Calculated properties

HZO (HfZrO₄) [Pc], gallium–gallium defect pair (Ga_Hf–Ga_Hf), polar orthorhombic phase, Hf and Zr in alternate (001) planes, charge -1, spin 1/2, about C1 symmetry, nucleus: Zr with 7 O at 2.03 to 2.29 Å, 2.19 Å from the atom with the most spin; PBEsol on HSE06 geometries (remark: this charge is never the stable one; the isotropic part lacks core polarization); axial hyperfine parameter b of ⁹¹Zr (defined by A∥ = a + 2b): -0.53 MHz
bare β-Ga2O3(010), F atom (bonded to 2 Ga of the surface; one of 3 alike) of reacted NF3 (split into NO (with O from the slab, with no bond to the surface) and 3 × F (on Ga)), coverage 0.73 per nm²; HSE06 ΔSCF on r2SCAN+rVV10 geometries (remark: its lab check passed, but had no case like this; the surface is metastable, as it has a lower form; other products may be lower); F 1s core ionization energy (relative to the vacuum level of the surface with no adsorbate, calibrated using one experimental peak): 691.13 eV
the gas-phase protolysis WCl5 + HBr → WBrCl4 + HCl; CCSD(T)//ωB97X-D3(BJ) (remark: the same calculation in ωB97M-V missed its lab check on transition metals' reaction enthalpies; strong spin-orbit coupling is left out); Δ_rH(298 K): -7.8 kJ/mol
gaseous GeMe(OH)3, name: trihydroxy(methyl)germane; G0W0@ωB97X-D3(BJ)//ωB97X-D3(BJ); BE of occupied level 7 (levels counted from the highest, degeneracies grouped): 17.2 eV; BE of occupied level 8 (levels counted from the highest, degeneracies grouped): 19.0 eV
interstitial O near the interface of SiO2 on Si(111), 0.5 Å into the Si from interface 2, bonded to 2 Si at charge 0, bonded to 2 Si at charge -2; HSE06 (remark: one site in one model); net spin polarization N↑ − N↓ in charge state 0: 0.00 μ_B; shortest bond length of the O atom, to Si, charge state 0: 1.608 Å; IAO partial charge on O (charge state 0): -0.90 e
bare W(110) slab, Br atom (in Br2Ti; bonded to Ti, and to W of the surface; one of 2 alike) of reacted TiBr4 (split into Br2Ti (on W) and 2 × Br (on W)), surface coverage 0.88 nm⁻²; PBEsol ΔSCF on r2SCAN+rVV10 geometries (remark: not checked against measurements; other products may be lower); Br 3d5/2 binding energy shift relative to Br bonded to Ti in gas-phase TiBr₄ (work function of the adsorbate-free surface added): -1.76 eV
SiHCl3 adsorbed on Si-terminated IrSi(011) (axes b < a < c) precovered with 19.1 Ir per nm², 1.57 nm² cell; r2SCAN+rVV10//rev-vdW-DF2 (remark: the same calculation in rev-vdW-DF2 missed its lab check on clean surfaces; the surface itself rearranges; it may split as it lands; it binds differently on the clean surface); adsorption energy relative to that on the clean surface (positive = destabilized): -0.33 eV
gallium zinc oxide (amorphous, 2 Ga per 1 Zn), O atom (bonded to 4 Ga; 2.92 Å from the defect) at an O vacancy holding two H (charge +2; as one H on metal and a hydroxyl; the missing O was bonded to 2 Ga and 1 Zn; nearest metals Ga at 1.8 Å, Ga at 1.9 Å, Zn at 3.2 Å, Ga at 3.4 Å and Ga at 3.5 Å); LAK on r2SCAN geometries (remark: such values missed their lab check; a learned potential made the glass); ¹⁷O quadrupole coupling constant (C_Q): -1.54 MHz
non-crystalline ZnSnO₃, one Ne atom, at one cell's bottleneck, in a ring of 2 Sn, 4 Zn and 6 O atoms, centred 1.44 Å from the nearest atom of the undisturbed glass, closest contact Ne to O 2.18 Å, at the transition state; r2SCAN+rVV10 (remark: a learned potential made the glass; bonds of the glass change); harmonic wavenumber ν̃ of the highest-frequency guest mode in a rigid glass matrix: 440 cm⁻¹; 2nd highest harmonic vibrational wavenumber of the guest in the rigid glass: 170 cm⁻¹
β-phase Si₃N₄ (0001) surface with areal densities of 6.0 NH₂/nm² and 6.0 NH/nm², band of the rock of CH3 bonded to N (mixed with the antisymmetric N-C stretch of CH3 bonded to N; the 3rd highest in wavenumber of 3 such; 4 modes per cell) at the reacting site after the step N-H* + HfCp(NMe2)3 → N-Hf(C5H5)(NMe2)2* + HNMe2, 1.5 nm² per periodic cell; r2SCAN+rVV10 (remark: such values missed their lab check in r2SCAN+rVV10; the product may have lower forms); harmonic vibrational frequency of the band's lowest mode: 1070 cm⁻¹; harmonic frequency ω of the band's highest-frequency mode: 1108 cm⁻¹
diamond-cubic germanium [Fd-3m], arsenic–antimony defect pair (As_Ge–Sb_Ge), at the measured lattice, charge 0, atom: Sb with 3 Ge at 2.62 to 2.63 Å, part of the defect; r²SCAN; ground-state q_Bader(Sb): 0.05 e
transition state in the aqueous cleavage of the Ge-Ge bond of GeH(GeH3)(OH)-GeH3 (a cluster model of germanium) by acid hydrolysis with H3O⁺, 3 further explicit waters, etchant at 1 mol/L, direct path with no adduct; at this point: Ge-O forms, Ge-Ge breaks and H transfer; B3LYP-D4/C-PCM; length of the Ge–Ge bond to the leaving group: 3.524 Å; magnitude of the imaginary frequency ν‡: 63 cm⁻¹; internuclear distance of the nascent Ge–O bond: 1.884 Å; angle between the incoming and leaving groups at the reaction center: 159 degrees